We ran r2SCAN+rVV10 on one CO2 molecule in low-density SiO2 glass (lowest-energy site in one cell, centered 3.18 Å from the nearest atom of the pristine glass, shortest O–O contact 2.97 Å) (remark: not checked against measurements; the glass is a bond-switching model) and found that its solution energy (from the free gas, negative if bound) is -0.48 eV and its zero-point correction to the solution energy is 0.02 eV.
When the P42/nmc tetragonal modification of ZrO2 (0% biaxial strain relative to the polar phase's (011) plane, lowest-energy orientation for this phase) is calculated with LDA (remark: the same calculation in r2SCAN+rVV10 missed its lab check), the mean static permittivity (at fixed strain) is 45.6, the static permittivity normal to the film (at fixed strain, with its fourfold axis in the film's plane) is 58.6, the lowest principal static permittivity (at fixed strain) is 19.4, the middle principal static permittivity (at fixed strain) is 58.6 and the highest principal static permittivity (at fixed strain) is 58.9.
We ran HSE06//r2SCAN+rVV10 on the removal of one surface atom as HfF4(g) on initially clean m-HfO2(001) with 11.4 HF/nm² adsorbed (rearranged structure) (1.05 nm² surface cell) (remark: not checked against measurements; a rebuilt layer, which a real surface needn't reach; an upper bound) and found that its removal energy (at the easiest site found, with any ligands taken from the surface) is 3.18 eV.
When SiMe3(NHSiMe3) adsorbed on bare anatase TiO2(101) (coverage 0.52 per nm², intact) is calculated with r2SCAN+rVV10 (remark: not checked against measurements), the adsorption energy (negative if bound) is -1.10 eV.
When an H atom (neighbours Zn at 1.67 Å (which has 4 O), In at 2.19 Å (5 O); nearest O at 2.17 and 2.40 Å) with the most spin in its sphere at interstitial H (charge 0; as H on metal; nearest metals Zn at 1.7 Å, In at 2.2 Å, Zn at 2.4 Å, Zn at 2.6 Å and Zn at 3.2 Å) in non-crystalline In–Ga–Zn oxide with [In]:[Ga]:[Zn] = 1:1:2 is calculated with r2SCAN (remark: a learned potential made the glass; the structure isn't a minimum in HSE06; this form is never the stable one in HSE06), the isotropic ¹H hyperfine coupling is 728 MHz, the principal ¹H hyperfine value (smallest in size) is 724 MHz, the principal ¹H hyperfine value (middle in size) is 727 MHz and the principal ¹H hyperfine value (largest in size) is 731 MHz.
We ran r2SCAN molecular dynamics on one impact of a neutral 5 eV Ar atom on graphite(0001) surface (angle to normal: 45°, impact parameters: 1.90 Å and 0.92 Å (two top-layer C atoms), slab temperature: 0 K, depth origin: topmost host atom, positive downward) (remark: the total energy wasn't well conserved; one trajectory, not a mean) and found that its kinetic energy of the slab (at 80.6 fs) is 0.96 eV, its kinetic energy of the slab (at 98.8 fs) is 1.03 eV, its kinetic energy of the slab (at 117 fs) is 0.87 eV, its kinetic energy of the slab (at 135.2 fs) is 0.71 eV, its kinetic energy of the slab (at 153.3 fs) is 1.11 eV and its kinetic energy of the slab (at 194.9 fs) is 1.50 eV.
When decomposition of adsorbed CH3CO to adsorbed CH3 and adsorbed CO on the Ru(10-15) surface is calculated with optB88-vdW//rev-vdW-DF2 (remark: not checked against measurements), the reaction energy (each species adsorbed separately) is -0.63 eV.
When the reaction Ni(Me2amd)* + H(Me2amd)(g) → Ni(Me2amd)2* + H* (on O) (Me2amd = N,N'-dimethylacetamidinate) at a top Ni atom (originally bonded to 5 O) on clean NiO(100) surface (1.38 nm² surface cell) is calculated with rev-vdW-DF2//r2SCAN+rVV10 (remark: not checked against measurements; crowded by its periodic images), the reaction energy of the ligand's uptake is -1.27 eV.
When an O atom (bonded to 2 In and 2 Zn; 3.08 Å from the defect) at interstitial H (charge +1; as a hydroxyl; nearest metals Zn at 2.4 Å, Zn at 2.5 Å, Zn at 2.6 Å, In at 2.7 Å and Zn at 2.8 Å) in a-In-Zn-O (cation ratio In:Zn = 1:3) is calculated with LAK on r2SCAN geometries (remark: such values missed their lab check; a learned potential made the glass; includes a lasting rearrangement of the glass), the quadrupole coupling C_Q of ¹⁷O is 1.99 MHz.
When H2PO4⁻-assisted hydrolysis of the Si–O bond in Si(OSiH3)2F-OSiH3 (SiO2 cluster model) in aqueous solution (3 extra explicit H2O, [etchant] = 1 M, associative pathway) is calculated with PBE0-D3(BJ)/SMD//B3LYP-D4 (remark: this method missed its lab check; in ωB97M-V/SMD it lies below a neighboring minimum, so is no barrier from that side), the Gibbs energy of the third transition state relative to the separated reactants (H transfer, 25 °C) is 39.1 kJ/mol.
When Ti_i in beta-Si3N4 (spin magnetic moments of 2 and 1 μB in charge states 0 and -1, respectively, metastable in charge state -1) is calculated with r2SCAN (remark: one charge is never the lowest (negative U)), the mass-weighted displacement ΔQ between the charge states (0/-1) is 1.14 amu^½ Å and the largest displacement of an atom between the charge states (0/-1) is 0.08 Å.
When an O atom (bonded to 3 Ga; 3.61 Å from the defect) at interstitial H (charge -1; as a hydroxyl; nearest metals In at 2.6 Å, In at 2.6 Å, Ga at 2.7 Å, Ga at 2.8 Å and In at 2.8 Å) in InGaZnO4 in a low-density amorphous state at 5.24 g/cm³ is calculated with HSE06 on r2SCAN geometries (remark: such values missed their lab check; a learned potential made the glass; metals trap two of the electrons, and in HSE06 such forms are almost never as stable as charge +1), the quadrupole coupling C_Q of ¹⁷O is 4.73 MHz.
We ran r2SCAN+rVV10//rev-vdW-DF2 on CN/Ir(111) (surface cell area 1.03 nm²) and found that its mean formation energy per adsorbate (9.7 per nm², against CH4(g), NH3(g) and H2(g)) is 3.09 eV, its mean formation energy per adsorbate (10.7 per nm², against CH4(g), NH3(g) and H2(g)) is 3.19 eV, its mean formation energy per adsorbate (11.6 per nm², against CH4(g), NH3(g) and H2(g)) is 3.28 eV and its mean formation energy per adsorbate (15.5 per nm², against CH4(g), NH3(g) and H2(g)) is 3.73 eV.
When the reaction Si-N + H2 → Si-H + H-N of one molecule with one Si-N bond in hydrogenated amorphous silicon carbonitride (SiCN:H) with 39% H (modelled as Si36N22C28H54) (at one 1.75 Å bond picked for a low transition state, with the attacked Si bonded to 2 N and 2 C, and the leaving N to 1 H and 2 Si at angles of 108° and 115° to the bond) is calculated with r2SCAN+rVV10 (remark: this method missed its lab check on reaction energies; the glass is a bond-switching model; the attacked bond doesn't fully break), the free energy of reaction (each gas at 1 bar, 25 °C) is 1.46 eV, the free energy of reaction (each gas at 1 bar, 400 °C) is 1.96 eV and the free energy of reaction (each gas at 1 bar, 900 °C) is 2.66 eV.
When the argon–lead neutral-atom pair in isolation (pair energy minus the sum of the isolated-atom energies, lowest state found) is calculated with scalar-relativistic MP2 (remark: not checked against measurements; lacks spin-orbit coupling, which matters here), the interaction energy (1.6 Å apart) is 19.69 eV, the interaction energy (1.8 Å apart) is 9.500 eV, the interaction energy (2 Å apart) is 4.530 eV, the interaction energy (2.2 Å apart) is 2.094 eV, the interaction energy (2.4 Å apart) is 0.905 eV and the interaction energy (2.6 Å apart) is 0.339 eV.
When As_Ga in ZB GaAs (charge +1, spin 1/2, about Td symmetry, nucleus: Ga with 4 As at 2.45 to 2.46 Å, 6.13 Å from the atom with the most spin, mean of 12 alike) is calculated with DD-PBE0 on HSE06 geometries (remark: the isotropic part lacks core polarization), the isotropic ⁶⁹Ga hyperfine coupling a is 22.3 MHz and the axial ⁶⁹Ga hyperfine coupling b (A∥ = a + 2b) is 1.02 MHz.